Simulation summary

clean Si(100)-p(2×2) surface with asymmetric dimers, N atom (bonded to 2 N) of intact adsorbed benzotriazole, areal coverage of 0.85 per square nanometer
functional: HSE06 ΔSCF on r2SCAN+rVV10 geometries
remark: not checked against measurements; less sure, as electrons probably drifted into a level that the hole pulls down
core-level N 1s binding-energy shift (relative to N bonded to 2 N in gaseous benzotriazole): -0.68 eV

fluorine-passivated Ge(100)-2×1 surface with one fluorine atom on each dimer atom, etch step (*Ge)2(*GeF)GeF + HF(g) → (*Ge)(*GeF)GeF2 + *GeH (HF breaking the Ge-Ge back bond), 1.28 nm² slab model
functional: rev-vdW-DF2//r2SCAN+rVV10
remark: r2SCAN+rVV10 missed its lab check on barriers
forward barrier from the adsorbed state: 1.60 eV
E_TS (relative to separated reactants): 1.11 eV
backward activation energy E_a,b: 0.86 eV

short-circuited Al(111)/wurtzite AlN(0001)/Al(111) capacitor, 6 cation planes thick, fcc Al strained to fit the film, abrupt single-domain model, at the interface that the polarization points away from
functional: r2SCAN+rVV10
remark: not checked against measurements; an electrode reconstructed
distance between the film's outermost cation plane and the first electrode plane: 2.85 angstrom
out-of-plane buckling of the electrode's atomic layer adjacent to the film: 2.00 angstrom
areal Bader charge density of the nearer half of the electrode: 6.90 e/nm²
avg. Bader charge, outermost film N: -2.41 e
largest outward offset of the film's N from its terminal cation layer: 0.62 angstrom

gaseous SnMe(OMe)3, name: trimethoxo(methyl)tin
functional: binary-encounter-Bethe (BEB) theory on Hartree-Fock orbitals with an ωB97M-V threshold
remark: not checked against measurements
electron-impact ionisation rate coefficient for Maxwellian electrons at kT = 2 eV: 3.8e-16 m³/s
electron-impact ionisation rate coefficient for Maxwellian electrons at kT = 3 eV: 3.1e-15 m³/s
electron-impact ionisation rate coefficient for Maxwellian electrons at kT = 5 eV: 2.2e-14 m³/s
electron-impact ionisation rate coefficient for Maxwellian electrons at kT = 10 eV: 1.2e-13 m³/s

Hf2Zn [I4/mmm, no. 139], r2SCAN-relaxed structure
functional: r2SCAN meta-GGA
ballistic-limit conductance per cross-sectional area, current crossing the (001) plane: 0.403 ×10¹⁵ S/m²
ballistic-limit conductance per cross-sectional area, current crossing the (100) plane: 0.654 ×10¹⁵ S/m²
ballistic-limit conductance per cross-sectional area, current crossing the (110) plane: 0.650 ×10¹⁵ S/m²
ballistic-limit conductance per cross-sectional area, current crossing the (101) plane: 0.643 ×10¹⁵ S/m²
ballistic-limit conductance per cross-sectional area, current crossing the (111) plane: 0.646 ×10¹⁵ S/m²

clean (110) surface of molybdenum, Br atom (bonded to H, and to 2 Mo of the surface) of intact adsorbed HBr, areal coverage of 0.89 per square nanometer
functional: r2SCAN ΔSCF on r2SCAN+rVV10 geometries
remark: at best metastable, as a reacted form is lower
Br 3d5/2 binding energy (referenced to the Fermi level, calibrated to one measured line): 71.00 eV

CH2(a) → CH(a) + H(a) on the Si-terminated (110) face of Mo3Si
functional: optB88-vdW//rev-vdW-DF2
remark: the same calculation in rev-vdW-DF2 missed its lab check
E_a from the adsorbed reactant: 0.54 eV

the sublimation Zn2(C5Me5)2(s) → Zn2(C5Me5)2(g), molecular crystal, space group P-1, 2 formula units per primitive cell
functional: r2SCAN+rVV10//rev-vdW-DF2
remark: the same calculation in rev-vdW-DF2 missed its lab check on differences between like compounds
ΔE_sub (static, no vibrations): 141.6 kJ/mol
molar sublimation enthalpy Δ_subH_m(298 K): 138.1 kJ/mol

Al–Ta pair (neutral atoms, isolated), b = 0 trajectory on the lowest electronic state found, as a function of relative translational energy
functional: scalar-relativistic PBE0
remark: not checked against measurements
r_min(E = 300 eV): 0.778 angstrom
r_min(E = 1000 eV): 0.550 angstrom
r_min(E = 3000 eV): 0.3815 angstrom

Ca-doped wurtzite AlN with 12.5% cation substitution and compensating N vacancies on 4.17% of N sites, σ = 0, monodomain, single SQS configuration, Al42Ca6N46
functional: DFT-LDA
remark: the same calculation in r2SCAN+rVV10 missed its lab check
d33 piezoelectric coefficient: 10.4 pm/V
d31 piezoelectric coefficient: -4.4 pm/V
d15 piezoelectric coefficient: -4.9 pm/V
effective thin-film piezoelectric constant d33,f, clamped in plane, along c: 6.90 pm/V

bare TiN(100) surface, reaction [C2H5O]* + MoCl5 → Cl* + [C2H5O]MoCl4 at a full inhibitor layer of ethanol (bound by EtOH → C2H5O* + ½ H2; 6.7 per nm²), less one molecule per cell,, A = 1.78 nm², P = 10 Pa
functional: transition-state theory on optB88-vdW//r2SCAN+rVV10
remark: not checked against measurements; no saddle was found; the adsorbed product is only the whole precursor, with a bridging ligand; the products lie above the transition state; with estimated vibrations
log10 of the net rate per site in s⁻¹ at 250 °C, for this reaction in the absence of competing ones: -0.4
log10 of the net rate per site in s⁻¹ at 400 °C, for this reaction in the absence of competing ones: 3.9
log10 of the net rate per site in s⁻¹ at 550 °C, for this reaction in the absence of competing ones: 4.0

reaction Ta((CH3)3CN)(NH)* → Ta((CH3)3CN)N* + H* on N-terminated ε-TaN(10-11)
functional: rev-vdW-DF2
remark: this method missed its lab check
E_a from the adsorbed reactant: 0.83 eV

amorphous In-Ga-Zn oxide (In:Ga:Zn = 10:1:1), O atom (bonded to 3 In at 2.10 to 2.13 Å), defect-free, quenched sample 1
functional: HSE06 on r2SCAN geometries
remark: such values missed their lab check; a learned potential made the glass
C_Q (e²qQ/h) of ¹⁷O: 6.38 MHz

amorphous SiCN:H with a hydrogen content of 21 at.% (simulation cell Si46N32C26H28), reaction Si-C + H2O → Si-OH + H-C of one molecule with one Si-C bond, at one 1.92 Å bond picked for a low transition state, with the attacked Si bonded to 1 H, 1 N and 2 C, and the leaving C to 1 H and 3 Si at angles of 97°, 112° and 133° to the bond, with the molecule beside it, before it reacts
functional: r2SCAN+rVV10
remark: the glass is a bond-switching model
q_Bader(attacked Si): 2.89 e
Bader charge on the leaving C atom: -2.11 e
partial charge (Bader) on the molecule's O: -1.40 e
q_Bader(transferred H): 0.64 e

dissociation of AlO(OH) into Al(OH) and O in the gas phase
functional: CCSD(T)//ωB97X-D3(BJ)
remark: not checked against measurements
bond cleavage energy at 0 K: 4.35 eV

corundum (alumina), Al-site Cu, charge 0, spin 1, about C3 symmetry, nucleus: Al with 6 O at 1.86 to 1.97 Å, 2.79 Å from the atom with the most spin, mean of 3 alike
functional: r2SCAN on HSE06 geometries
remark: the isotropic part lacks core polarization
a_iso(²⁷Al): -4.31 MHz
axial hyperfine coupling constant b of ²⁷Al with A∥ = a + 2b: 0.58 MHz

alpha-cristobalite SiO2(101) with 4.9 surface Si-H sites/nm², reaction Si-H* + MoCl5 → Si-MoCl4* + HCl, A = 1.63 nm², P = 10 Pa
functional: transition-state theory on optB88-vdW//r2SCAN+rVV10
remark: r2SCAN+rVV10 missed its lab check on sticking probabilities; with estimated vibrations
log10 of the forward rate constant from the adsorbed state (s⁻¹) at 250 °C: -1.0

rutile (titanium dioxide), Ti-site Pd
functional: HSE06 hybrid DFT
remark: a charge may not be stable
zero-phonon line (ZPL) for hole capture at q = -1: 1.91 eV
reorganisation energy λ for hole capture by a centre of charge -1: 1.01 eV
mean phonon energy of the q → q + 1 hole-capture transition with q = -1: 79 meV
lower bound on the electron–phonon coupling strength (Huang–Rhys S) for hole capture at defect charge -1: 12.8
crossing-point barrier for nonradiative multiphonon hole capture by the center in charge state -1: 0.20 eV
E_em (radiative h⁺ capture, initial charge -1): 0.90 eV

free-standing (011) slab of polar orthorhombic (Pca21) ZrO2 with 8 cation layers, polar c axis, NH2⁻ groups added to the positive face and H⁺ ions to the negative face, 1 of each per 38 Å² surface cell
functional: LDA on r2SCAN+rVV10 geometries
remark: not checked against measurements
surface energy γ (mean of both faces, relative to the crystal and free NH3 at 0 K): 1.35 J/m2
excess energy over the bulk monoclinic (P21/c) polymorph and free NH3 molecules at 0 K: 438.8 meV per cation
bulk energy of the parent phase with respect to monoclinic P21/c bulk: 40.1 meV per cation

[VCl(OH)3(H2O)]⁻(aq), trigonal bipyramidal, triplet
functional: ωB97M-V/SMD//B3LYP-D4 with 12 explicit outer waters
summed IAO partial charge of the outer waters: -0.32 e

elementary step CH3CHCH3* → CH3CCH3* + H* at the Co/Si-terminated (100) surface of CoSi
functional: harmonic transition-state theory on rev-vdW-DF2
remark: this method missed its lab check on barriers
log10 k_f(200 °C) in s⁻¹: 8.8
log10 k_f(300 °C) in s⁻¹: 9.5
log10 k_f(400 °C) in s⁻¹: 10.0
base-10 logarithm of the per-site reverse rate constant in s⁻¹ at 300 °C and unit coverages: 11.5

one F atom replacing one O atom in amorphous In-Ga-Zn oxide (In:Ga:Zn atomic ratio 3:1:1), E_F at the CBM, chemical potentials referenced to ½F2 and ½O2
functional: HISS
remark: a learned potential made the glass; not checked against measurements; the sites that gave a value needn't be typical; some sites trap no further electrons; some of its traps are shallow in r2SCAN, and may ionise in a larger cell
standard deviation of the formation energy over sites, charge state -1: 0.73 eV

a-InGaZnO4 cooled at a rate of 3 × 10¹² K/s, O atom (neighbours Zn at 1.88 Å (which has 3 O), In at 2.10 Å (5 O), In at 2.17 Å (4 O); 4.32 Å from the defect) at an O vacancy holding one H (charge 0; as H on metal; the missing O was bonded to 1 In, 1 Ga and 1 Zn; nearest metals Zn at 1.7 Å, In at 2.0 Å, Ga at 2.4 Å, Ga at 3.4 Å and Ga at 3.6 Å)
functional: HSE06 on r2SCAN geometries
remark: not checked against measurements; a learned potential made the glass; this form is never the stable one in HSE06
isotropic ¹⁷O hyperfine constant a_iso: -77.0 MHz
smallest-magnitude principal value of the ¹⁷O hyperfine tensor: -62.0 MHz
intermediate-magnitude principal value of the ¹⁷O hyperfine tensor: -63.0 MHz
largest-magnitude principal value of the ¹⁷O hyperfine tensor: -106 MHz

4H-silicon carbide, Si-site Na, 4H structure, k site of the Si sublattice, charge state 0, 2S = 3
functional: r2SCAN meta-GGA
distance between Na and its 3 nearest C neighbours: 2.19 angstrom
Na–C stretching force constant for the 3 nearest C neighbors: 5.4 eV/Å²
Na–C distance (4th nearest C atom): 2.23 angstrom
k_stretch(Na–C) for the 4th nearest C: 4.8 eV/Å²